Calculated properties

formula	case	theory	effective mass of electrons [m_0]
chalcopyrite-type ZnGeP2	uniaxial strain ∥ [001]: +1.5%, transverse dimensions constant	optB88-vdW	0.07